RbKC2O2 in Cmcm, -3% uniaxial strain along [010] | DFT-LDA (remark: doubtful) | directionally averaged hole effective mass (harmonic mean): 2.392 m_0
monoclinic AuCl4Cs5 in C2/m | WC | directionally averaged hole effective mass (harmonic mean): 4.508 m_0
Co4Pd4PtRu4 in I4/m | PET-OMat-S (machine-learned potential) | mean atomic volume: 14 Å³/atom
orthorhombic HfN4Sc3 in Cmmm, uniaxial [001] strain of -2% | r2SCAN meta-GGA | lattice parameter along the a axis: 6.402 Å | lattice constant b: 9.044 Å | unit-cell parameter c: 3.121 Å | mass density: 6.788 g/cm³ | mean nearest-neighbour distance: 2.228 Å | minimum distance from N to its nearest neighbors: 2.213 Å
trigonal Cl6Mg2Pb in P-31m | r2SCAN meta-GGA | mean atomic volume: 25 Å³/atom
CrCo2Ni9 in P4/mmm | DFT-LDA | mean atomic volume: 10 Å³/atom
4H-GeC in P63mc, -4.5% uniaxial strain along [0001], other dimensions held | GFN1-xTB (tight binding) | directionally averaged hole effective mass (harmonic mean): 0.542 m_0 | strain energy: 30.14 meV atom⁻¹ | uniaxial stress σ (positive in tension): -17.94 GPa
orthorhombic FeGeMn in Pmmn, +0.8% isotropic strain within the (001) plane | DFT (PBEsol) | largest Fe–ligand distance in the first coordination shell: 2.685 Å | strain perpendicular to the (001) plane: -0.592 %